According to r2SCAN+rVV10, NbNi4P16 (niobium nickel phosphide) (C2/c, no. 15) has a density of 4.45 g/cm^3, an energy above the convex hull of competing phases of -6 meV per atom, a cohesion energy of 4.34 eV/atom and an electronic DOS g(EF) of 0.30 per eV per atom.

According to GGA-PBEsol, YTa2NbO6 (Cmcm) has a density of 8.48 g/cm^3 and an energy above the convex hull of competing phases of -3 meV per atom.

According to r²SCAN, Li2BaW2O8 (lithium barium tungsten oxide) (C2/c, no. 15) has a density of 4.99 g/cm^3, an energy above the convex hull of competing phases of 40 meV per atom and a cohesion energy of 5.96 eV/atom.

At the r2SCAN+rVV10 level, YBiO4 (P2/c) shows a density of 7.71 g/cm^3, an energy above the convex hull of competing phases of -17 meV per atom and a cohesion energy of 5.33 eV/atom.

At the r2SCAN+rVV10 level, KAcS2 (P63/mmc) shows a density of 4.44 g/cm^3, an energy above the convex hull of competing phases of 14 meV per atom and a cohesion energy of 4.91 eV/atom.

According to r2SCAN+U, V2W2O11 (vanadium tungsten oxide) (P-1, no. 2) has a density of 5.51 g/cm^3 and an energy above the convex hull of competing phases of 23 meV per atom.

According to r2SCAN+rVV10, PdGeSe (P2_13, no. 198) has a density of 7.70 g/cm^3, an energy above the convex hull of competing phases of 28 meV per atom and a cohesion energy of 4.15 eV/atom.

At the r2SCAN+U level, VO2F (vanadium dioxide fluoride) (C2/m, no. 12) shows a density of 3.11 g/cm^3 and an energy above the convex hull of competing phases of 52 meV per atom.

According to r2SCAN+rVV10, In2SnTa2O6 (indium tin tantalum oxide) (Cmcm, no. 63) has a density of 7.47 g/cm^3, an energy above the convex hull of competing phases of 100 meV per atom, a cohesion energy of 6.07 eV/atom and an electronic DOS g(EF) of 0.10 per eV per atom.

According to r²SCAN, Ag3Cu3Ta2Te8 (silver copper tantalum telluride) (R3m, no. 160) has a density of 6.65 g/cm^3, an energy above the convex hull of competing phases of 12 meV per atom and a cohesion energy of 3.69 eV/atom.

At the r²SCAN level, Ti3NbMoC5 (titanium niobium molybdenum carbide) (R3m, no. 160) shows a density of 6.28 g/cm^3, an energy above the convex hull of competing phases of 58 meV per atom, a cohesion energy of 7.15 eV/atom and an electronic DOS g(EF) of 0.29 per eV per atom.

According to r2SCAN+rVV10, K6InP2 (potassium indium phosphide) (I4/mcm, no. 140) has a density of 1.46 g/cm^3, an energy above the convex hull of competing phases of 124 meV per atom, a cohesion energy of 1.95 eV/atom and an electronic DOS g(EF) of 0.39 per eV per atom.

At the GGA-PBEsol level, WMoN (P-421m) shows a density of 13.78 g/cm^3, an energy above the convex hull of competing phases of 57 meV per atom and an electronic DOS g(EF) of 0.37 per eV per atom.

At the r²SCAN level, BaGa2Si4 (barium gallium silicide) (Fddd, no. 70) shows a density of 4.14 g/cm^3, an energy above the convex hull of competing phases of 48 meV per atom, a cohesion energy of 4.00 eV/atom and an electronic DOS g(EF) of 0.22 per eV per atom.

According to r²SCAN, CaRhIr intermetallic (P4_122, no. 91) has a density of 10.48 g/cm^3, an energy above the convex hull of competing phases of 6 meV per atom, a cohesion energy of 5.37 eV/atom and an electronic DOS g(EF) of 0.63 per eV per atom.

At the GGA-PBEsol level, Zn2HfSnN4 (Pc) shows a density of 7.54 g/cm^3 and an energy above the convex hull of competing phases of 58 meV per atom.